Computed values

[r2SCANh] BiSb3Se2Te4 [Cm], neutral Sb-on-Se antisite (6-fold site), 30-atom cell (remark: doubtful): net spin moment of the cell = 0.000 μB, largest spin moment on one atom = 0.000 μB
[DFT-PBEsol] NiP₄Si₃ [I4̄2m], Ni_Si× defect (site 2 of 2), periodic cell with 32 atoms (remark: doubtful): net spin moment of the cell = 0.303 μB, largest spin moment on one atom = 0.038 μB
[DFT-PBE] orthorhombic perovskite barium titanate, Cl_O defect (next to 2 Ti), 5.56% Cl doping: net spin moment of the cell = 1 μB, largest spin moment on one atom = 0.239 μB
[DFT (LDA)] β-gallium(III) selenide [Cc], Ge_Ga defect (site 1 of 2), 8.33% Ge doping (remark: doubtful): net spin moment of the cell = 0.000 μB, largest spin moment on one atom = 0.000 μB
[HSEsol] CsY2CAs [P4mm], N substituting for C, 1 in 6 (remark: doubtful): net spin moment of the cell = 1 μB
[DFT (r2SCAN)] Al₂N₆Sc₃Y [Cm], C_N defect (site 6 of 6), 5.56% C doping: net spin moment of the cell = 1 μB, largest spin moment on one atom = 0.350 μB
[DFT-PBEsol] ordered Na₀.₅Li₀.₅GeSiN₃ [Cm], C_N defect (next to 2 Ge), 5.56% C doping: net spin moment of the cell = 1 μB, largest spin moment on one atom = 0.233 μB
[DFT (r2SCAN)] SiC [P3m1], N substituting for C (site 4 of 5), 1 in 20 (remark: doubtful): net spin moment of the cell = 0.126 μB, largest spin moment on one atom = 0.006 μB
[DFT-PBE] ordered SrHf₀.₅Zr₀.₅O₃ [I4/m], K_Sr defect, 1/8 substitution (remark: doubtful): net spin moment of the cell = 0.220 μB, largest spin moment on one atom = 0.013 μB
[DFT-PBEsol] anti-Ruddlesden-Popper OSb₂Sr₄, Bi_Sr defect (14-fold site), 5% Bi doping (remark: doubtful: the moment doesn't fit the electron count, so bands are partly filled on this k-mesh): net spin moment of the cell = 0.798 μB, largest spin moment on one atom = 0.153 μB
[DFT (LDA)] ordered Sn₀.₇₅Si₀.₂₅C [P4̄3m], V_C× defect, periodic cell with 32 atoms (remark: doubtful: the moment doesn't fit the electron count, so bands are partly filled on this k-mesh): net spin moment of the cell = 0.518 μB, largest spin moment on one atom = 0.027 μB
[DFT (LDA)] cesium calcium hydride [R3̄m], Na_Ca defect, (111) biaxial strain ε∥ = -1% (ordered-cell indexing), 1 of 7 sublattice sites: net spin moment of the cell = 1 μB, largest spin moment on one atom = 0.083 μB